Compound	Case	Theory	Remark	Thermochemical threshold E_th(0 K) [eV]
gas-phase dissociative ionization e⁻ + Sb(vinyl)Cl2 → SbCl2 + C2H3⁺ + 2 e⁻	-	PBE0-D3(BJ)//ωB97X-D3(BJ)	not checked against measurements	11.46
the gas-phase dissociative ionization e⁻ + Ta(OH) → Ta + OH⁺ + 2 e⁻	-	CCSD(T)//ωB97X-D3(BJ)	not checked against measurements; includes a large, rough spin-orbit shift; spin-contaminated; an atom's spin-orbit lowering may be too small	17.72
gas-phase dissociative ionization e⁻ + SiCl3(OSiMe3) → SiCl2(OSiMe3)⁺ + Cl + 2 e⁻	-	B2GP-PLYP-D3(BJ)//ωB97X-D3(BJ)	not checked against measurements	11.68
gas-phase electron–SiH2Cl2 collision process yielding the SiH2Cl⁺ fragment ion, a neutral Cl atom and 2 free electrons	-	PBE0-D3(BJ)//ωB97X-D3(BJ)	not checked against measurements	12.59
gas-phase dissociative ionization e⁻ + Ir(hfac)(CO)2 → Ir(CO)2 + hfac⁺ (rearranged) + 2 e⁻	hfac: hexafluoroacetylacetonato	ωB97M-V//ωB97X-D3(BJ)	not checked against measurements	14.52
gas-phase ion-pair dissociation e⁻ + FeCl(CO) → Fe(CO)⁺ + Cl⁻ + e⁻	-	r2SCAN-D4//ωB97X-D3(BJ)	not checked against measurements	8.34
gas-phase dissociative ionization e⁻ + AlMe2(iPr) → AlMe(iPr) + CH3⁺ + 2 e⁻	-	ωB97M-V//ωB97X-D3(BJ)	not checked against measurements	13.36
the gas-phase dissociative ionization e⁻ + TaO(NH2) → Ta(NH2)⁺ + O + 2 e⁻	-	CCSD(T)//ωB97X-D3(BJ)	not checked against measurements; a large triples correction; a ground state's spin is unsure	15.13